DFT results

Calculations on Sc2GaVO6 [R3] with r2SCAN+U yield a magnetization M of 0.0 μB/atom. Calculations on CsLiSnCl6 [P312] with r2SCAN+rVV10 yield a mean atomic volume of 31 Å³/atom. With HSE06, we obtain for Th(SO4)(TeO3) [P21/c] a calculated Eg^dir of 5.89 eV, a calculated E_gap with SO coupling of 5.76 eV and a calculated minimum vertical band gap in the presence of SOC of 5.82 eV. With r2SCAN, we obtain for LaAgIn6 [P4/mmm] an unscreened Drude plasma frequency ħω_p of 4.10 eV, an unscreened plasma energy (minimum over polarisation directions) of 3.19 eV, a lowest plasmon energy ħω_pl of 11.18 eV, a plasmonic quality factor −ε1/ε2 at 633 nm of 0.16, a solar-weighted absorptance of an optically thick sample of 33 % and a luminous transmittance of a 10 nm thick film of 14 %.